- Ba2SrIn2 [P-3m1, trigonal]: DFT (r2SCAN) formation energy from the elements -0.44 eV per atom
- SrLa2Zn3 [P4/mmm, tetragonal]: r2SCAN+SOC (remark: doubtful: it includes the strain energy of another functional's geometry) formation energy from the elements -0.28 eV per atom
- InGa3Te2S2 [P3m1]: PET-OMat-S+D3(BJ) (machine-learned potential) formation energy from the elements -0.40 eV per atom
- Zr2NbTaN4 [Pmm2, orthorhombic]: PET-OMat-S (machine-learned potential) formation energy from the elements -1.40 eV per atom
- PbCdSTe [R3m, rhombohedral]: DFT (r2SCAN) formation energy from the elements -0.53 eV per atom
- Lu2TeSeH2 [P-6m2, hexagonal]: DFT (PBEsol) formation energy from the elements -1.26 eV per atom
- Ti2AgPtGa2 [P-6m2]: DFT (r2SCAN) formation energy from the elements -0.53 eV per atom
- ScNbO4 [C2/m]: r2SCAN+D3(BJ)-ATM formation energy from the elements -3.35 eV per atom